Calculated properties

In₂Ga₃AsN₄ (P1)
functional: PBE
remark: doubtful: it includes the strain energy of another functional's geometry
energy of mixing from In2Ga3As5 and In2Ga3N5 in the C2 structure: 115.4 meV/atom